{"compound": "ordered Sn₀.₇₅Si₀.₂₅O₂", "space_group": "Cmmm", "system": "ε_[001] = +2%, uniaxial", "method": "SevenNet-0 (machine-learned potential)", "strain energy per atom [meV per atom]": 4.110, "uniaxial stress (tension positive) [GPa]": 5.739}
{"compound": "ordered Ta₀.₅Nb₀.₅C", "space_group": "R3̄m", "system": "(0001) biaxial strain, ε = -1%", "method": "PET-OMat-S (machine-learned potential)", "strain energy per atom [meV per atom]": 3.673, "mean in-plane stress σ∥ (positive = tensile) [GPa]": -5.280}
{"compound": "2H-SnS₂", "system": "+3% (0001) biaxial strain, out-of-plane dimension fixed", "method": "r2SCAN+D3(BJ)", "strain energy per atom [meV per atom]": 19.97, "mean in-plane stress σ∥ (positive = tensile) [GPa]": 4.486}
{"compound": "Te-I", "system": "(0001) biaxial strain, ε = -1%", "method": "PBE+D4", "strain energy per atom [meV per atom]": 0.912, "mean in-plane stress σ∥ (positive = tensile) [GPa]": -0.467}
{"compound": "AgAu₂Sn", "space_group": "Pmm2", "system": "ε_[010] = +1.2%, uniaxial", "method": "DFT-PBEsol", "remark": "doubtful: the k-mesh, or the interpolation on it, may be too coarse", "strain energy per atom [meV per atom]": 0.661, "uniaxial stress (tension positive) [GPa]": 0.700}
{"compound": "NbW₃Se₈", "space_group": "Pmm2", "system": "(010) biaxial strain, ε = -3%", "method": "PBE+D3(BJ)", "strain energy per atom [meV per atom]": 27.37, "mean in-plane stress σ∥ (positive = tensile) [GPa]": -7.555}
{"compound": "Ru₅Rh", "space_group": "P3̄m1", "system": "+2.4% (0001) biaxial strain, out-of-plane dimension fixed", "method": "PET-OMat-S (machine-learned potential)", "strain energy per atom [meV per atom]": 31.26, "mean in-plane stress σ∥ (positive = tensile) [GPa]": 14.04}
{"compound": "Ti₃Al", "space_group": "P6₃/mmc", "system": "under uniaxial strain of +1% in the [0001] direction, other dimensions fixed", "method": "DFT-PBEsol", "strain energy per atom [meV per atom]": 0.566, "uniaxial stress (tension positive) [GPa]": 2.284}
{"compound": "Li2ZrF6", "space_group": "P-31m", "system": "-0.5% biaxial strain in the (0001) plane", "method": "SCAN", "strain energy per atom [meV per atom]": 0.442, "mean in-plane stress σ∥ (positive = tensile) [GPa]": -0.519}
{"compound": "L12 TiPt₃", "system": "(110) biaxial strain, ε = -0.5%", "method": "MEAM (force field)", "strain energy per atom [meV per atom]": 0.874, "mean in-plane stress σ∥ (positive = tensile) [GPa]": -1.832}
{"compound": "ScMg₂Se₃F", "space_group": "P6̄m2", "system": "(0001) biaxial strain, ε = +1.5%", "method": "rSCAN", "strain energy per atom [meV per atom]": 4.642, "mean in-plane stress σ∥ (positive = tensile) [GPa]": 2.712}
{"compound": "PdNiSi₂", "space_group": "P2₁/m", "system": "(001) biaxial strain, ε = +4.5%", "method": "PET-OMat-S (machine-learned potential)", "strain energy per atom [meV per atom]": 29.85, "mean in-plane stress σ∥ (positive = tensile) [GPa]": 7.344}
{"compound": "ordered Hf₀.₅Zr₀.₅N", "space_group": "P4/mmm", "system": "+3% (001) biaxial strain, out-of-plane dimension fixed", "method": "SevenNet-l3i5 (machine-learned potential)", "strain energy per atom [meV per atom]": 37.94, "mean in-plane stress σ∥ (positive = tensile) [GPa]": 15.52}
{"compound": "BaTeF₆", "space_group": "Fdd2", "system": "ε_[010] = +2%, uniaxial", "method": "DFT-PBEsol", "strain energy per atom [meV per atom]": 0.785, "uniaxial stress (tension positive) [GPa]": 1.095}
{"compound": "MnFeNi₆", "space_group": "P4/mmm", "system": "(001) biaxial strain, ε = -3%", "method": "MEAM (force field)", "strain energy per atom [meV per atom]": 17.31, "mean in-plane stress σ∥ (positive = tensile) [GPa]": -8.649}
{"compound": "Bi₂FeAlO₆", "space_group": "R3", "system": "ε_[11̄00] = -1.2%, uniaxial", "method": "SevenNet-0 (machine-learned potential)", "remark": "not the ground state", "strain energy per atom [meV per atom]": 0.769, "uniaxial stress (tension positive) [GPa]": -1.732}